DFT results

When a Pt8 Te1(001) slab (I4/mmm) (7.9 Å film) is calculated with r2SCAN, the mean nearest-neighbor separation is 2.702 Å, the z_max − z_min of the slab's atomic positions is 6.075 Å and the shortest interatomic distance d_min is 2.575 Å.
When C2 N3 Nb5 Ta5 (P3m1) is calculated with SG4, the near-Fermi-level density of states (DOS, window half-width ≈ 0.4 eV) is 0.380 states/eV per atom.
When a Ba3 Po1 Se2(10-10) slab (P-3m1) (4.1 Å film) is calculated with HSE06, the valence band maximum below the vacuum level is 3.99 eV.
We ran PET-OMAD-S+D3(BJ) (machine-learned potential) on Hf2 S8 Sn1 Zr1 (Pm) and found that its cell volume per atom is 20.6 Å3/atom.
When Ag1 Ni1 Pd6 (P4/mmm) is calculated with HSE06 (remark: doubtful: the cells may be in different spin or electronic states, so their differences needn't come from the stated change), the near-Fermi-level density of states (DOS, window half-width ≈ 0.4 eV) is 0.459 states/eV per atom, the spin polarization near EF is -51.22 % and the largest atomic spin magnetic moment is 1.437 Bohr magnetons.
We ran MACE-MPA-0 (machine-learned potential) on Al1 Ga1 Hf1 Mg1 O6 (R3) and found that its compression modulus is 164 GPa.
We ran HSE06 on substitutional sodium on the iridium site in CuAu-type NbIr (1 in 16) and found that its near-Fermi-level density of states (DOS, window half-width ≈ 0.4 eV) is 0.561 states/eV per atom.
When Ca3Sn (P63/mmc) is calculated with r2SCAN+SOC, the near-Fermi-level density of states (DOS, window half-width ≈ 0.4 eV) is 0.380 states/eV per atom.